Simulation summary

LDA run on Mg2ZrTiN4 in P2/m, P substituting for N (next to 3 Mg, 1 Ti and 2 Zr), 1 in 16 (remark: doubtful: it includes the strain energy of another functional's geometry) finished: substitution energy E_sub = 4.11 eV